the reaction Ru(CH2CHCHCH)* → Ru* + CH2CHCHCH* on Ru(10-11) by optB88-vdW//rev-vdW-DF2 (remark: this method puts whole depositions too far uphill) → ΔE_rxn (species adsorbed separately) -0.13 eV
SiHOH* → OH* + SiH* on Mo(321) by RPBE//rev-vdW-DF2 (remark: not checked against measurements) → ΔE_rxn (species adsorbed separately) -0.66 eV